Calculated properties

Calculations on a neutral Rh-on-V antisite in VRh3 (space group P63/mmc) (24-atom cell) with GGA-PBEsol yield a density of states within about 0.4 eV of the Fermi level of 0.864 states/eV per atom.

Calculations on Sc2BiSe (space group R-3m) with GGA-PBEsol (remark: without LO-TO splitting) yield a top optical phonon of 238 cm⁻¹.

Calculations on BiSSbSe2 (space group No. 10) with r²SCAN+D3(BJ)-ATM+SOC yield a volume of 27.1 Å³ per atom.

With r²SCAN+rVV10, we obtain for a Ga atom occupying a Ge lattice site (GaGe) (site 3 of 4) in Ge4SSe3 (space group No. 6) (25% Ga doping) (remark: doubtful: two programs disagree under rev-vdW-DF2) a mean distance from the doped site to its 3 nearest neighbours of 2.464 Å.

Calculations on a C atom occupying a N lattice site (CN) (site 2 of 8) in hafnium zirconium titanium nitride (Hf2ZrTi5N8) (space group No. 160) (12.5% C doping) with r²SCAN yield a density of states within about 0.4 eV of the Fermi level of 0.361 states/eV per atom.

With SevenNet-l3i5 (machine-learned potential), we obtain for intermetallic Zr4Zn6AlSn5 (space group No. 69) an energy of formation of -0.32 eV per atom.

With r²SCAN+rVV10, we obtain for an Au atom occupying a Mg lattice site (AuMg) in MgSSe3Zn3 (space group No. 8) (1/4 substitution) (remark: doubtful) a net spin moment of the cell of 0.336 μB and a largest spin moment on one atom of 0.085 μB.

With r²SCAN, we obtain for BaPt2AsSb (space group P21/m) a lattice constant a of 4.738 Å, a lattice constant b of 4.678 Å, a lattice constant c of 10.26 Å, a density of 10.58 g/cm³, a mean distance to the nearest neighbour of 2.765 Å and a β of the conventional cell of 91.54 °.

Calculations on the (11-20) face of lanthanum iron silicide (LaFe2Si) (space group No. 160) (7.8 Å slab) with mBEEF yield a calculated band gap of 0.00 eV.

Calculations on ZrTiFe4Zn40 (space group F-43m) with SevenNet-0 (machine-learned potential) yield a transverse speed of sound in a polycrystal of 1.831 km/s and an elastic Debye temperature of 251.8 K.

With HSE, we obtain for molybdenum nickel silicide (Mo9NiSi6) (space group No. 5) a density of states within about 0.4 eV of the Fermi level of 0.417 states/eV per atom.

With LDA+U, we obtain for a N atom occupying an O lattice site (NO) (site 5 of 5) in H2O10U3 (space group No. 2) (1/20 substitution) a net spin moment of the cell of 1 μB and a largest spin moment on one atom of 0.340 μB.

Calculations on a Se atom occupying a S lattice site (SeS) (site 2 of 6) in Cd5Pb3S6Te2 (space group No. 8) (1/12 substitution) with r²SCAN yield a lattice constant a of 29.77 Å, a lattice constant b of 4.292 Å, a lattice constant c of 7.307 Å, a mean distance from the doped site to its 4 nearest neighbours of 2.708 Å and a change in volume per atom of 0.667 %.

With HSE, we obtain for Ba2O3SSr2 (space group No. 139) a calculated band gap of 3.06 eV.

Calculations on the (101) surface of Fe8N (space group I4/mmm) (12.4 Å film) with HSE yield a calculated band gap of 0.00 eV.

With HSE, we obtain for a Cl atom occupying a S lattice site (ClS) in a sheet of Ga2Mg2S2Se3 (12.5% Cl doping) (remark: doubtful: the k-mesh, or the interpolation on it, may be too coarse) a calculated widest gap near the Fermi level of 0.934 eV.